{"formula": "Mn6Cu2In", "sg": "Immm", "xc": "DFT (PBEsol)", "remark": "not the ground state; doubtful", "elastic Debye temperature [K]": 480.9}
{"formula": "Ga₂InMg₃Pd₂Ru", "sg": "Amm2", "xc": "DFT (PBEsol)", "elastic Debye temperature [K]": 310.5}
{"formula": "C₄MgN₈Sn₃", "sg": "R3̄m", "xc": "BEEF-vdW", "elastic Debye temperature [K]": 343.8}
{"formula": "CuLiSe", "sg": "P6₃/mmc", "xc": "vdW-DF3-opt2", "elastic Debye temperature [K]": 224.4}
{"formula": "AuIO₂Pb₂", "sg": "R3̄m", "xc": "DFT (PBEsol)", "elastic Debye temperature [K]": 112.8}
{"formula": "Cd₃Hg₂Se₅", "sg": "Imm2", "xc": "DFT (r2SCAN)", "elastic Debye temperature [K]": 163.8}
{"formula": "WOs2Ga", "sg": "P4/mmm", "xc": "DFT (PBEsol)", "elastic Debye temperature [K]": 351.7}
{"formula": "TaRh2B4", "sg": "Immm", "xc": "DFT (r2SCAN)", "elastic Debye temperature [K]": 622.0}